DFT results

formula; case; method; remark; result
initially bare bixbyite Y2O3(111), after adsorbing 9.3 HBr per nm²; 1.94 nm² cell; r2SCAN+rVV10; "a rebuilt layer, which a real surface needn't reach; from a provisional projection"; "mean Br-Y ICOHP for added Br bonded to 3 Y -2.15 eV; ⟨ICOBI⟩(Br–Y), added Br, CN_Y = 3 0.34"
interstitial Cl in amorphous Ga-Zn oxide (Ga:Zn = 5:1); mean over sites, Fermi level at the conduction band minimum, against ½Cl2; HSE06; "a learned potential made the glass; not checked against measurements"; energy required to form the defect in charge state -1 -1.13 eV